PBEsol gives the band of the twist of BH2 bonded to two Ge (mixed with the wag of H bonded to B and Ge; one mode per cell) at the reacting site after the step B2H6(g) → BH3* + BH3(g) (at the two atoms of one dimer (bare Ge and bare Ge)) on otherwise H-covered Si(001)-2×1, with its top layer of Ge (supercell cross-section 2.4 nm²) (remark: not checked against measurements; the product may have lower forms) an IR band intensity per simulation cell (electric field along the surface normal) of 0.0 km/mol.